{"formula": "N₂OSiSn", "sg": "Cc", "xc": "DFT-PBE", "calculated density [g/cc]": 4.146, "mean distance to the closest neighbouring atom [Å]": 1.749, "a [Å]": 9.699, "cell length b [Å]": 5.998, "unit cell dimension c [Å]": 5.259, "angle between the a and c axes of the conventional cell [deg]": 92.03}
{"formula": "cubic As₂Ni", "lab value": "density = 7.24 g/cm³ (pyrite, 298 K), a = 5.763 Å (pyrite, 298 K)", "xc": "DFT (LDA)", "calculated density [g/cc]": 7.628, "mean distance to the closest neighbouring atom [Å]": 2.349, "a [Å]": 5.663, "shortest interatomic distance involving Ni [Å]": 2.349}
{"formula": "NiSBr", "sg": "Pmmn", "xc": "rev-vdW-DF2", "calculated density [g/cc]": 4.736, "mean distance to the closest neighbouring atom [Å]": 2.294, "a [Å]": 3.370, "cell length b [Å]": 4.725, "unit cell dimension c [Å]": 7.516, "Ni-site bond length averaged over the 6 nearest neighbours [Å]": 2.343}
{"formula": "FNa₂O₈P", "sg": "P3", "xc": "DFT-PBEsol", "calculated density [g/cc]": 1.716, "mean distance to the closest neighbouring atom [Å]": 1.595, "a [Å]": 6.246, "unit cell dimension c [Å]": 6.413, "F-site bond length averaged over the 4 nearest neighbours [Å]": 2.449}
{"formula": "Mg2CdZnO4", "sg": "P3m1", "case": "P3m1 order with 10% unlike pairs", "xc": "DFT-PBE", "calculated density [g/cc]": 4.507, "mean distance to the closest neighbouring atom [Å]": 2.015, "a [Å]": 3.363, "unit cell dimension c [Å]": 21.84}
{"formula": "Al4Ga3N5As2", "sg": "R3m", "xc": "DFT-PBEsol", "calculated density [g/cc]": 4.754, "mean distance to the closest neighbouring atom [Å]": 2.053, "a [Å]": 3.117, "unit cell dimension c [Å]": 66.87, "N-site bond length averaged over the 4 nearest neighbours [Å]": 1.909}
{"formula": "Se₃Sn₂Zn", "sg": "P3̄m1", "xc": "DFT-r2SCAN", "calculated density [g/cc]": 6.140, "mean distance to the closest neighbouring atom [Å]": 2.858, "a [Å]": 4.087, "unit cell dimension c [Å]": 10.09, "Se-site bond length averaged over the 6 nearest neighbours [Å]": 2.902}
{"formula": "LiO₃P", "sg": "R3̄c", "lab value": "LiO3P (monoclinic, P2/c): density = 2.461 g/cm³", "xc": "DFT-PBEsol", "calculated density [g/cc]": 2.691, "mean distance to the closest neighbouring atom [Å]": 1.622, "a [Å]": 4.960, "unit cell dimension c [Å]": 14.93, "P-site bond length averaged over the 3 nearest neighbours [Å]": 1.493}
{"formula": "Ge₂N₄SiTi", "sg": "I4̄", "xc": "DFT-r2SCAN", "calculated density [g/cc]": 4.357, "mean distance to the closest neighbouring atom [Å]": 1.917, "a [Å]": 4.961, "unit cell dimension c [Å]": 8.587, "Ti-site bond length averaged over the 4 nearest neighbours [Å]": 1.924}
{"formula": "rock salt AsLa", "sg": "Fm3̄m", "lab value": "a = 6.137 Å (NaCl type)", "xc": "DFT-PBEsol", "calculated density [g/cc]": 6.225, "mean distance to the closest neighbouring atom [Å]": 3.055, "a [Å]": 6.111, "La-site bond length averaged over the 6 nearest neighbours [Å]": 3.055}
{"formula": "Al₅Ir", "sg": "R3̄c", "xc": "DFT-PBEsol", "calculated density [g/cc]": 6.073, "mean distance to the closest neighbouring atom [Å]": 2.681, "a [Å]": 4.668, "unit cell dimension c [Å]": 28.44, "Ir-site bond length averaged over the 12 nearest neighbours [Å]": 2.761}
{"formula": "TaSnS4", "sg": "Cmmm", "xc": "DFT-PBEsol", "calculated density [g/cc]": 5.447, "mean distance to the closest neighbouring atom [Å]": 2.450, "a [Å]": 8.316, "cell length b [Å]": 8.465, "unit cell dimension c [Å]": 3.706, "Ta-site bond length averaged over the 6 nearest neighbours [Å]": 2.441}
{"formula": "Ge₄MoTi₃", "sg": "R3", "xc": "DFT-PBEsol", "calculated density [g/cc]": 7.060, "mean distance to the closest neighbouring atom [Å]": 2.562, "a [Å]": 7.104, "unit cell dimension c [Å]": 8.557, "Ti-site bond length averaged over the 13 nearest neighbours [Å]": 2.862}
{"formula": "AlGaIn₂S₆", "sg": "P6̄m2", "xc": "DFT-PBEsol", "calculated density [g/cc]": 4.174, "mean distance to the closest neighbouring atom [Å]": 2.429, "a [Å]": 3.948, "unit cell dimension c [Å]": 15.29, "avg. 1NN shell distance (S site) [Å]": 2.465}
{"formula": "AlScGaN3", "sg": "I4mm", "xc": "DFT-PBEsol", "calculated density [g/cc]": 5.205, "mean distance to the closest neighbouring atom [Å]": 2.030, "a [Å]": 3.048, "unit cell dimension c [Å]": 12.62, "Al-site bond length averaged over the 6 nearest neighbours [Å]": 2.110}
{"formula": "WMoN2", "sg": "C2/c", "xc": "DFT-PBE", "remark": "doubtful: the cells may differ in a second way, such as a distortion that only some of them made, so their differences needn't come from the stated change", "calculated density [g/cc]": 12.61, "mean distance to the closest neighbouring atom [Å]": 2.179, "a [Å]": 5.710, "cell length b [Å]": 9.894, "unit cell dimension c [Å]": 5.739, "angle between the a and c axes of the conventional cell [deg]": 90.02}